Simulation summary

Ga4TeSe3 (space group Pmn21), Al atom occupying a Ga lattice site (site 3 of 4), site fraction 1/16 | rVV10 | ΔE_sub: -0.39 eV